DFT results

Task: estimate the HSE06//r2SCAN+rVV10 result for a rearranged form of bare monoclinic ZrO2(001), after replacing 8.4 O per nm² by S (1.07 nm² cell) (remark: a rebuilt layer, which a real surface needn't reach).
Answer: vacuum-referenced VBM of the slab's upper half -7.52 eV and lowest empty level of the top half of the slab, measured from vacuum -4.76 eV

Q: What does HSE06//r2SCAN+rVV10 give for the (001) face of fluorinated anatase TiO2 with terminal F at 4.7 nm⁻² and a HF coverage of 0.8 nm⁻² (1.28 nm^2 surface supercell) (remark: a rebuilt layer, which a real surface needn't reach)?
A: The vacuum-referenced VBM of the slab's upper half is -9.48 eV and the lowest empty level of the top half of the slab, measured from vacuum is -5.52 eV.